Computed values

Task: estimate the DFT (r2SCAN) result for hydrogen at the coincidence-lattice interface between the (111) face of Ir and the (001) face of TiN (interfacial solute density of one atom per 1.02 nm², 16:11 surface cells in coincidence at 4.3°, TiN side strained by 3.6% and 0.3%) (remark: not checked against measurements; an idealized interface, with no sites tried inside the TiN).
Answer: E_seg at the most stable segregation site, relative to an interstitial site in bulk Ir (negative if bound) -0.80 eV

Q: What does DFT (r2SCAN) give for B segregated at the Σ7 (321)[-111] symmetric tilt grain boundary in fcc Ir (one solute per 0.83 nm² of boundary area) (remark: this method missed its lab check)?
A: The E_seg at the most stable segregation site, relative to an interstitial site in bulk Ir (negative if bound) is -1.63 eV.

Task: estimate the r2SCAN+rVV10 result for N at the coincidence interface of Ir(111) with two sheets of graphene (most stable interstitial site, one solute atom per 0.83 nm², matched at 13:16 surface cells, rotated by 13.9°, graphene strained by -0.5% and -0.5%) (remark: not checked against measurements; an idealized interface, with no sites tried inside the graphene).
Answer: segregation energy relative to an interstitial site in bulk Ir (negative = favorable segregation) -3.04 eV

Task: estimate the DFT (r2SCAN) result for the Ir(111)/Si-terminated 3C-SiC(111) coincidence interface containing B (most open Ir site, solute density 1/0.77 nm⁻², coincidence cell 4:3, twist 30°, ε(SiC) = 1.9%, 1.9%) (remark: not checked against measurements; an idealized interface, with no sites tried inside the SiC; the solute relaxes over 1 Å off that site).
Answer: segregation energy relative to an interstitial site in bulk Ir (negative = favorable segregation) -0.05 eV

Task: estimate the DFT (r2SCAN) result for the H impurity at a coherent Ir(111)–Ru(0001) interface (1 solute per 0.77 nm², 1:1 surface unit cell match, twist angle 0°, Ru strain 0.5% and 0.5%) (remark: not checked against measurements; an idealized interface, with no sites tried inside the Ru).
Answer: E_seg at the most stable segregation site, relative to an interstitial site in bulk Ir (negative if bound) -0.37 eV

Q: What does DFT (r2SCAN) give for C at the coincidence interface of Ir(111) with bcc Ta(110) (one solute atom per 0.77 nm², matched at 6:5 surface cells, rotated by 19.5°, Ta strained by 0.8% and -1.3%) (remark: not checked against measurements; an idealized interface, with no sites tried inside the Ta)?
A: The E_seg at the most stable segregation site, relative to an interstitial site in bulk Ir (negative if bound) is -2.68 eV.

Task: estimate the RPBE result for B segregant at the Ta-terminated Ir(111)/WC-type TaN(0001) coincidence interface (interfacial solute density of one atom per 1.02 nm², 16:13 surface cells in coincidence at 13.9°, TaN side strained by 2.7% and 2.7%) (remark: not checked against measurements; an idealized interface, with no sites tried inside the TaN).
Answer: E_seg at the most stable segregation site, relative to an interstitial site in bulk Ir (negative if bound) -0.90 eV

Q: What does RPBE give for N at the coincidence interface of Ir(111) with N-terminated wurtzite AlN(000-1) (interfacial solute density of one atom per 0.77 nm², 4:3 surface cells in coincidence at 30°, AlN side strained by 1% and 1%) (remark: not checked against measurements; an idealized interface, with no sites tried inside the AlN)?
A: The E_seg at the most stable segregation site, relative to an interstitial site in bulk Ir (negative if bound) is -1.62 eV.

Q: What does DFT (r2SCAN) give for H at the Ir(111)/β-Si3N4(0001) coincidence interface (interfacial solute density of one atom per 1.60 nm², 25:3 surface cells in coincidence at 30°, Si3N4 side strained by 3.2% and 3.2%) (remark: not checked against measurements; an idealized interface, with no sites tried inside the Si3N4)?
A: The E_seg at the most stable segregation site, relative to an interstitial site in bulk Ir (negative if bound) is -1.48 eV.